Calculations on orthorhombic Cl₂Hg (Pnma) with r2SCAN+SOC yield a valence spin splitting of 0.00 meV, a valence spin splitting coefficient α of 0.00 eV Å, a conduction spin splitting of 0.00 meV and a conduction spin splitting coefficient α of 0.00 eV Å.

With r2SCAN+SOC, we obtain for monoclinic Be₂La₂O₅ (C2/c) a valence spin splitting of 0.00 meV, a valence spin splitting coefficient α of 0.00 eV Å, a conduction spin splitting of 0.00 meV and a conduction spin splitting coefficient α of 0.00 eV Å.

With r2SCAN+SOC, we obtain for rhombohedral ordered Mg₀.₅Cd₀.₅TiO₃ (R3) a valence spin splitting of 5 meV and a conduction spin splitting of 6 meV.

With r2SCAN+SOC, we obtain for Fr2Pd3Te4 (Fmmm) a valence spin splitting of 0.00 meV, a valence spin splitting coefficient α of 0.00 eV Å, a conduction spin splitting of 0.00 meV and a conduction spin splitting coefficient α of 0.00 eV Å.

Calculations on cubic AgNbO₃ (Pm3̄m) with r2SCAN+SOC yield a valence spin splitting of 0.00 meV, a valence spin splitting coefficient α of 0.00 eV Å, a conduction spin splitting of 0.00 meV and a conduction spin splitting coefficient α of 0.00 eV Å.

Calculations on Sr(ClO3)2 (Fdd2) with r2SCAN+SOC yield a valence spin splitting of 0.00 meV and a conduction spin splitting of 5 meV.

Calculations on Sn(NH3)2F4 (P21/c) with r2SCAN+SOC yield a valence spin splitting of 0.00 meV, a valence spin splitting coefficient α of 0.00 eV Å, a conduction spin splitting of 0.00 meV and a conduction spin splitting coefficient α of 0.00 eV Å.

With r2SCAN+SOC, we obtain for LiSbBr4 (P2/m) a valence spin splitting of 0.00 meV, a valence spin splitting coefficient α of 0.00 eV Å, a conduction spin splitting of 0.00 meV and a conduction spin splitting coefficient α of 0.00 eV Å.

Calculations on monoclinic GeLiScSe₃ (P2₁/m) with r2SCAN+SOC yield a valence spin splitting of 0.00 meV, a valence spin splitting coefficient α of 0.00 eV Å, a conduction spin splitting of 0.00 meV and a conduction spin splitting coefficient α of 0.00 eV Å.

With r2SCAN+SOC, we obtain for monoclinic F₅KPd (C2/c) a valence spin splitting of 0.00 meV, a valence spin splitting coefficient α of 0.00 eV Å, a conduction spin splitting of 0.00 meV and a conduction spin splitting coefficient α of 0.00 eV Å.

Calculations on triclinic C₁₃H₁₇NO₄ (P1̄) with r2SCAN+SOC yield a valence spin splitting of 0.00 meV, a valence spin splitting coefficient α of 0.00 eV Å, a conduction spin splitting of 0.00 meV and a conduction spin splitting coefficient α of 0.00 eV Å.

Calculations on tetragonal AsClS₂Sr₄ (I4/mmm) with r2SCAN+SOC yield a valence spin splitting of 0.00 meV, a valence spin splitting coefficient α of 0.00 eV Å, a conduction spin splitting of 0.00 meV and a conduction spin splitting coefficient α of 0.00 eV Å.

With r2SCAN+SOC, we obtain for rhombohedral P₂PbRb₂S₆ (R3̄m) a valence spin splitting of 0.00 meV, a valence spin splitting coefficient α of 0.00 eV Å, a conduction spin splitting of 0.00 meV and a conduction spin splitting coefficient α of 0.00 eV Å.

With r2SCAN+SOC, we obtain for orthorhombic MgO₄SnZn (Imma) a valence spin splitting of 0.00 meV, a valence spin splitting coefficient α of 0.00 eV Å, a conduction spin splitting of 0.00 meV and a conduction spin splitting coefficient α of 0.00 eV Å.

Calculations on monoclinic C₁₅H₁₄N₂O₃ (C2/c) with r2SCAN+SOC yield a valence spin splitting of 0.00 meV, a valence spin splitting coefficient α of 0.00 eV Å, a conduction spin splitting of 0.00 meV and a conduction spin splitting coefficient α of 0.00 eV Å.

Calculations on Rb2Ag2ZrSe2S2 (C2) with r2SCAN+SOC yield a valence spin splitting of 19 meV and a conduction spin splitting of 0.00 meV.

Calculations on cubic F₆SnZn (Fm3̄m) with r2SCAN+SOC yield a valence spin splitting of 0.00 meV, a valence spin splitting coefficient α of 0.00 eV Å, a conduction spin splitting of 0.00 meV and a conduction spin splitting coefficient α of 0.00 eV Å.

Calculations on rhombohedral Cs₂NpO₁₂Pa₃ (R3̄m) with r2SCAN+SOC yield a valence spin splitting of 0.00 meV, a valence spin splitting coefficient α of 0.00 eV Å, a conduction spin splitting of 0.00 meV and a conduction spin splitting coefficient α of 0.00 eV Å.

With r2SCAN+SOC, we obtain for monoclinic F₈Sb₂Sn (C2/m) a valence spin splitting of 0.00 meV, a valence spin splitting coefficient α of 0.00 eV Å, a conduction spin splitting of 0.00 meV and a conduction spin splitting coefficient α of 0.00 eV Å.

Calculations on monoclinic MgRh₃Sb₃V₂ (Cc) with r2SCAN+SOC yield a valence spin splitting of 15 meV and a conduction spin splitting of 0.00 meV.

Calculations on orthorhombic ClO₈Se₂Y₃ (Pnma) with r2SCAN+SOC yield a valence spin splitting of 0.00 meV, a valence spin splitting coefficient α of 0.00 eV Å, a conduction spin splitting of 0.00 meV and a conduction spin splitting coefficient α of 0.00 eV Å.

Calculations on orthorhombic ordered CsI₀.₇₅Cl₀.₂₅ (Cmmm) with r2SCAN+SOC yield a valence spin splitting of 0.00 meV, a valence spin splitting coefficient α of 0.00 eV Å, a conduction spin splitting of 0.00 meV and a conduction spin splitting coefficient α of 0.00 eV Å.

Calculations on C16H28O2S2Si4 (P-1) with r2SCAN+SOC yield a valence spin splitting of 0.00 meV, a valence spin splitting coefficient α of 0.00 eV Å, a conduction spin splitting of 0.00 meV and a conduction spin splitting coefficient α of 0.00 eV Å.

Calculations on rhombohedral Br₆KPb₂Tl (R3) with r2SCAN+SOC yield a valence spin splitting of 31 meV, a valence spin splitting coefficient α of 0.49 eV Å, a conduction spin splitting of 180 meV and a conduction spin splitting coefficient α of 1.4 eV Å.

Calculations on rhombohedral BaC₂MgO₆ (R3̄m) with r2SCAN+SOC yield a valence spin splitting of 0.00 meV, a valence spin splitting coefficient α of 0.00 eV Å, a conduction spin splitting of 0.00 meV and a conduction spin splitting coefficient α of 0.00 eV Å.

Calculations on monoclinic C₆H₁₃FO₅ (P2₁) with r2SCAN+SOC yield a valence spin splitting of 0.00 meV and a conduction spin splitting of 0.00 meV.

Calculations on monoclinic ordered Na₁.₅Li₀.₅TiO₃ (C2/m) with r2SCAN+SOC yield a valence spin splitting of 0.00 meV, a valence spin splitting coefficient α of 0.00 eV Å, a conduction spin splitting of 0.00 meV and a conduction spin splitting coefficient α of 0.00 eV Å.

Calculations on Cs2AgZn2F7 (I4/mmm) with r2SCAN+SOC yield a valence spin splitting of 0.00 meV, a valence spin splitting coefficient α of 0.00 eV Å, a conduction spin splitting of 0.00 meV and a conduction spin splitting coefficient α of 0.00 eV Å.

Calculations on triclinic C₁₈H₁₆BrN (P1̄) with r2SCAN+SOC yield a valence spin splitting of 0.00 meV, a valence spin splitting coefficient α of 0.00 eV Å, a conduction spin splitting of 0.00 meV and a conduction spin splitting coefficient α of 0.00 eV Å.

Calculations on Na2LiI3 (Immm) with r2SCAN+SOC yield a valence spin splitting of 0.00 meV, a valence spin splitting coefficient α of 0.00 eV Å, a conduction spin splitting of 0.00 meV and a conduction spin splitting coefficient α of 0.00 eV Å.

Calculations on Cu3In2GaSe6 (C2) with r2SCAN+SOC yield a valence spin splitting of 0.00 meV, a valence spin splitting coefficient α of 0.05 eV Å, a conduction spin splitting of 0.00 meV and a conduction spin splitting coefficient α of 0.23 eV Å.

With r2SCAN+SOC, we obtain for CsSiTe3 (Cc) a valence spin splitting of 5 meV, a valence spin splitting coefficient α of 0.14 eV Å, a conduction spin splitting of 4 meV and a conduction spin splitting coefficient α of 0.11 eV Å.